DFT results

| formula | space group | system | method | result |
|---|---|---|---|---|
| monoclinic NiPdTi2 | Pm | - | DFT (PBEsol) | volume 14 Å³/atom |
| rhombohedral ordered Cd0.8Zn0.2Se (11-20) | R3m | 4.2 Å film | optPBE-vdW | electron affinity 4.1 eV |
| CsRbAg6Te2S2 | Cm | - | mBEEF | hole mass (harmonic mean over directions) 0.707 m_e |
| hexagonal Cl2IK | P63/mmc | - | HSE06 hybrid DFT | calculated smallest direct gap 3.197 eV |